Calculations on a surface Ta atom (bonded to 3 N, and to 2 Cl of the adsorbate; level with the adsorbate-free surface's top heavy atom) beside reacted MoO2Cl2 (split into ClMo (on Ta), 2 × O (on Ta) and Cl (on Ta)) on bare θ-TaN(0001), ending in Ta (adsorption density 1.12 nm⁻²) with RPBE ΔSCF on r²SCAN+rVV10 geometries (remark: its lab check passed, but had no case like this; the surface is metastable, as it has a lower form; other products may be lower) yield a core-level Ta 4f7/2 binding-energy shift (relative to the substrate's own line) of -0.35 eV.